When wurtzite indium arsenide [P6$_{3}$mc] (-3% biaxial strain parallel to (0001)) is calculated with PET-OMAD-S (machine-learned potential), the energy relative to the unstrained cell is 18.40 meV/atom and the mean in-plane stress, positive in tension is -3.661 GPa.

We ran DFT-PBEsol on CdHe$_{2}$HfF$_{6}$ [Fm$\bar{3}$m] and found that its mean electron effective mass is 0.77 electron masses.

We ran DFT (LDA) on gamma-indium monoselenide [R3m] (shear strain of +3% between the [1$\bar{1}$00] and [0001] directions) and found that its calculated smallest direct gap is 0.222 eV. When unstrained InSe (rhombohedral, R3m) is measured, the smallest direct gap is 1.35 eV.

We ran HSE06+BSE on Mg$_{3}$ZnO$_{4}$ [C2/m] (-0.75% biaxial strain parallel to (100)) and found that its refractive index at 589 nm with excitons is 1.901.

When Sr$_{4}$CdO$_{5}$ [I4/mmm] is calculated with MACE-MPA-0 (machine-learned potential), the formation energy is -2.51 eV per atom.

When LaYIrPd [F$\bar{4}$3m] is calculated with DFT (r2SCAN), the electron-phonon coupling constant λ is 0.440 and the electrons' mean free path at 300 K is 6.553 nm.

We ran DFT (LDA) on Ca3Cu2Zn2P4 [P-3m1] (-1.5% uniaxial strain along [0001]) (remark: doubtful: the gap is so narrow that the bands may be crossed or inverted) and found that its calculated smallest direct gap is 0.152 eV.

We ran bond-order (force field) on zinc-blende CdTe [F-43m] (-0.8% uniaxial strain along [110]) and found that its energy relative to the unstrained cell is 0.297 meV/atom and its uniaxial stress, positive in tension is -0.348 GPa.

We ran HSE12s on Mg$_{2}$Sc$_{2}$Ni [Fmmm] and found that its density of states within about 0.4 eV of the Fermi level is 0.449 states/eV per atom.

We ran PET-OMat-S (machine-learned potential) on Ti$_{2}$Ni$_{3}$ [C2/m] and found that its formation energy is -0.38 eV per atom.

When HfSn$_{2}$ [Cmcm] is calculated with DFT-PBEsol (remark: without LO-TO splitting), the highest zone-center phonon frequency is 177 cm⁻¹.

When SrNiCuGa [R3m] is calculated with DFT (r2SCAN) (remark: without LO-TO splitting), the highest zone-center phonon frequency is 242 cm⁻¹.

When AuGaSe2 [P42/m] (-1% biaxial strain in the (110) plane) is calculated with PET-OMat-S (machine-learned potential), the volume is 34.3 Å³ per atom.

We ran AM05 on Mn$_{5}$Hg$_{3}$S$_{8}$ [P3m1] (remark: not the ground state) and found that its net magnetic moment is 1.56 μB per atom.

When In2Al3As3P2 [Imm2] is calculated with DFT-PBEsol, the mean electron effective mass is 0.12 electron masses.

When Fr2CsI3Cl6 [C2/m] is calculated with PET-MAD-S 1.6 (machine-learned potential), the bulk modulus is 18 GPa.

When HfFeIrAl [F$\bar{4}$3m] is calculated with DFT (r2SCAN), the volume is 14.5 Å³ per atom.

When Sr$_{3}$Al [P4/mmm] is calculated with DFT-PBEsol, the volume is 40.4 Å³ per atom.

We ran DFT (r2SCAN) on K$_{2}$NaAgO$_{2}$ [P$\bar{4}$m2] and found that its density is 3.983 g/cm³, its mean distance to the nearest neighbour is 2.513 Å, its mean distance from Na to its 4 nearest neighbours is 2.423 Å and its mean distance from Ag to its 4 nearest neighbours is 2.423 Å.

We ran DFT (r2SCAN) on Cs$_{2}$Li$_{4}$Br$_{5}$Cl [I$\bar{4}$2m] and found that its highest zone-centre vibration of the computed cell is 374.9 cm⁻¹ and its energy of mixing from CsLi2Br3 and CsLi2Cl3 in the P-4m2 structure is -3.785 meV/atom.

We ran evGW0@r2SCAN on AlInBAs3 [No. 8] and found that its calculated smallest direct gap is 1.307 eV.

We ran DFT-PBEsol on NbMoN [P4/nmm] and found that its resistivity at 300 K is 12.8 μΩ cm.

We ran DFT (r2SCAN) on Ba$_{2}$RhVO$_{6}$ [Fm$\bar{3}$m] and found that its formation energy is -2.47 eV per atom.

We ran MVS on zinc-blende indium antimonide (uniaxially strained by +1% along [110]) and found that its calculated smallest direct gap is 1.330 eV. Experiment gives unstrained InSb (zincblende, F-43m) a band gap of 0.18 eV (298 K).

When Ba$_{2}$ZnSi [Amm2] is calculated with PBEsol+D3(BJ) (remark: doubtful: it includes the strain energy of another functional's geometry), the formation energy is -0.26 eV per atom.

When Ti$_{2}$IrN [R$\bar{3}$m] is calculated with DFT (r2SCAN), the lowest optical phonon at the zone centre (negative if imaginary) is 114.0 cm⁻¹, the resistivity from phonons at 300 K (in the basal plane) is 20.94 μΩ cm, the resistivity from phonons at 300 K (along c) is 68.02 μΩ cm, the electron-phonon coupling constant λ is 0.698 and the electrons' mean free path at 300 K is 3.329 nm.

We ran SevenNet-0+D3(BJ) (machine-learned potential) on MgAcGeBr [R$\bar{3}$m] and found that its volume is 28.8 Å³ per atom.

When CdBe$_{2}$Zn$_{2}$Se$_{5}$ [R3m] is calculated with HISS+SOC, the calculated smallest direct gap is 2.676 eV.

When SrSbBiO$_{6}$ [P312] is calculated with DFT (r2SCAN), the lattice constant a is 5.434 Å, the lattice constant c is 5.375 Å, the density is 6.213 g/cm³, the mean distance to the nearest neighbour is 2.074 Å, the shortest distance from Bi to its first shell of neighbours is 2.107 Å and the longest distance from Bi to its first shell of neighbours is 2.107 Å.

We ran hybrid DFT (HSE06) on Ca$_{3}$Al$_{2}$Te$_{6}$ [R3] (-3% biaxial strain parallel to (0001)) and found that its calculated band gap is 1.90 eV.

When B$_{2}$NP [P$\bar{4}$m2] (+2.4% equibiaxial strain in (001), other strain components zero) is calculated with DFT (LDA), the calculated band gap is 0.43 eV.

We ran PET-OMAD-S (machine-learned potential) on KAsTe$_{2}$ [R3m] and found that its elastic constant C44 is 16.78 GPa, its Poisson's ratio (Hill average) is 0.297, its longitudinal speed of sound in a polycrystal is 3.190 km/s, its transverse speed of sound in a polycrystal is 1.714 km/s and its elastic Debye temperature is 180.3 K.